First-principles data

r2SCAN+rVV10 predicts that C₁₃H₈F₂N₄S (C2/c, No. 15) has a formation energy per atom of -0.01 eV atom⁻¹.